First-principles data

TASK run on W3GaC2 in P63/mmc, -2.4% biaxial strain in the (0001) plane finished: electronic density of states near the Fermi level (within about 0.4 eV) = 0.599 states/eV per atom